At the r2SCAN+rVV10 level, BaSr$_5$Te$_6$ [C2/m] shows a nearest neighbours (Sr–Te) of 3.30 Å and a nearest neighbours (Ba–Te) of 3.43 Å. At the r2SCAN level, BiScO$_3$ [Pnma] shows an isochoric specific heat at 298 K of 0.343 J/(g K).